With PBEsol on rescaled r²SCAN geometries, we obtain for brittle cleavage along a (111) sheet of Cr solutes occupying Cu lattice sites in copper in Fm-3m (4.52 Cr atoms/nm² (1 per 4 primitive surface cells), charge-neutral supercell, cleaved between atomic layers 2.06 Å apart) (remark: the same calculation in r2SCAN missed its lab check) a change in relaxed cleavage energy per chromium atom (energy of segregation from the crystal to the cleaved surface, negative means embrittlement) of 0.09 eV and a relative change in relaxed work of separation with respect to the pure crystal of 1.9 %.